First-principles data

crystal & symmetry & system & functional & remark & result \\
\hline
alpha-alumina & R-3c, No. 167 & S_O center, spin magnetic moments of 0 and 1 μB in charge states +4 and +3, respectively & DD-r²SCAN + one-dimensional multiphonon theory with HSE06 coupling & it has rearranged away from the named sites; one charge is never the lowest (negative U); an unsure charge correction; the carrier changes its orbital on the way; from an extrapolated curve; other routes probably dominate; such values missed their lab check badly, and real capture can be far faster & direct MPE electron capture cross section at 300 K (initial charge +4) 2.7e-23 cm² \\
gallium nitride (GaN) & - & Si_N center, net magnetization 1 μB (q = +4), 0 μB (q = +3), metastable geometry for q = +4 & DD-r²SCAN + one-dimensional multiphonon theory with HSE06 coupling & it has rearranged away from the named sites; one charge is never the lowest (negative U); the same atoms are lower as another defect; an unsure charge correction; the repulsion is overstated; such values missed their lab check badly, and real capture can be far faster & σ_p(T = 300 K) for direct multiphonon capture of a hole at a defect of charge +3 4.7e-21 cm² \\